Formula	Space group	System	Functional	Remark	Result	experimental value
silver subfluoride (Ag2F)	P-3m1	-	r2SCAN meta-GGA	-	a 2.995 Å; lattice parameter c 5.722 Å	a = 2.989 Å (anti-CdI2 type)
KYS2	R-3m, No. 166	-	HSE06@PBE	-	calculated minimum direct energy gap 4.200 eV	-
ordered Si0.5Ge0.5	Ama2, No. 40	-	DFT-LDA	-	calculated max. energy gap near EF 0.416 eV; calculated energy gap between occupied and unoccupied states 0.416 eV	Si0.5Ge0.5 (alloy, amorphous): optical gap = 1.43 eV (film, hydrogenated a-Si,Ge:H, about 50 at.% Ge, magnetron sputtered, Tauc plot)
CdTeMoO6	P-421m, No. 113	2D sheet, 2 layers	SCAN	-	E_vac − E_VBM 8.32 eV	-
CuPt-ordered InSb0.5As0.5	-	(11-20) facet, 6.8 Å film	DFT (PBE)	-	electron affinity 4.36 eV	-
ordered InP0.4As0.6	Imm2, No. 44	-	GFN1-xTB (tight binding)	-	incompressibility 58 GPa	-
Y2AsPO8	I-4m2, No. 119	-	DFT (PBEsol)	-	hole effective mass mh* harmonically averaged over directions 3.462 m_0; Voigt–Reuss–Hill shear modulus 59.66 GPa; Hill Young's modulus EH 156.9 GPa; highest Gamma-point phonon wavenumber of the calculated cell 1009 cm^-1; formation energy referenced to the I41/amd phases of YAsO4 and YPO4 6.636 meV per atom; isotropic Poisson ratio (VRH) 0.315	-
Ga2Te3	Cc, No. 9	-	DFT-LDA	-	shortest interatomic contact 2.538 Å	-
PtPdTe4	P21/c, No. 14	neutral platinum vacancy (V_Pt), 24-atom cell	rVV10	-	calculated energy gap between occupied and unoccupied states 0.000 eV	-
Si2CGe	Pmn21, No. 31	(100) facet, 11.7 Å film	r2SCAN meta-GGA	doubtful: so small a gap may close between the k-points	calculated VBM–CBM gap 0.09 eV	-
InSb-I	-	(110) facet, 9.4 Å film	DFT (PBE)	-	surface formation energy 0.35 J/m²	-
NbVN2	P3m1, No. 156	(11-20) facet, 6.1 Å film	DFT (PBEsol)	-	surface formation energy 1.66 J/m²	-
V2NbTa2C5	Immm, No. 71	-	SevenNet-l3i5 (machine-learned potential)	-	Voigt–Reuss–Hill shear modulus 156.4 GPa; Hill Young's modulus EH 399.7 GPa; isotropic Poisson ratio (VRH) 0.278; polycrystalline longitudinal elastic wave velocity vl 7.241 km/s; S-wave velocity of the polycrystalline material 4.018 km/s; Debye temperature derived from elastic moduli 607.2 K	-
InGa2AsSb2	P3m1	(11-20) surface, 8.8 Å film	r2SCAN meta-GGA	-	calculated minimum direct energy gap 0.990 eV	-
BiSbSe2Te	P2/m, No. 10	2D sheet, 2 layers	DFT-LDA	-	hole effective mass mh* harmonically averaged over directions 0.259 m_0	-
WMoSTe3	P3m1	neutral S vacancy, 24-atom cell	r2SCAN+rVV10	doubtful	net spin magnetic moment per cell 0.125 μ_B; max. atomic spin moment ms 0.045 μ_B	-
ordered Ge0.25Sn0.25Si0.5O2	Immm, No. 71	-	DFT (PBE)	-	incompressibility 226 GPa	-
W2MoSi6	I4/mmm, No. 139	(110) facet, 4.5 Å film	DFT (PBEsol)	-	average nearest-neighbor distance ⟨dNN⟩ 2.521 Å; geometric slab thickness excluding atomic radii 2.602 Å; shortest interatomic contact 2.500 Å	-
ordered In0.5Ga0.5P0.5As0.5	P3m1, No. 156	(11-20) facet, 4.1 Å film	DFT (PBE)	-	E_vac − E_VBM 5.51 eV	-
ordered In0.1Ga0.1Al0.8P	Pm, No. 6	-	PET-OMat-S (machine-learned potential)	-	Voigt–Reuss–Hill shear modulus 45.48 GPa; Hill Young's modulus EH 114.5 GPa; highest Gamma-point phonon wavenumber of the calculated cell 462.4 cm^-1; formation energy referenced to the R3m phases of GaAl4P5 and InAl4P5 -1.040 meV per atom; isotropic Poisson ratio (VRH) 0.258; empirically predicted hardness HV 6.868 GPa	-
ordered YCI0.5Br0.5	-	2D sheet	DFT (PBE)	-	N(E) within ~0.4 eV of EF 0.247 states/eV per atom	-
SrMg3	P63/mmc, No. 194	-	DFT (PBE)	-	mean atomic volume 30.0 Å3/atom	-
In2Al4N5P	P3m1, No. 156	-	DFT (PBEsol)	-	a 3.352 Å; lattice parameter c 16.59 Å	-
1T-PtSSe	-	2D sheet, 3 layers	r2SCAN meta-GGA	doubtful	E_vac − E_VBM 5.83 eV	-